First-principles data

PBEsol on HSE06 geometries run on diamond cubic Si in Fd-3m, Bi on Si's site next to a vacancy of Si, charge -1, spin 1, about C3v symmetry (remark: such values missed their lab check; not corrected for spin contamination) finished: axial ZFS D_SS from the spin-spin interaction alone = 384 MHz, spin-spin ZFS parameter abs(E_SS) = 0.00 MHz